DFT results

SbVN2Cl2 (space group R3m) / PBE+D3(BJ) / density of states within about 0.2 eV of the Fermi level 0.403 states/eV per atom / spin polarisation near the Fermi level 24.14 % / largest spin moment on one atom 0.441 μB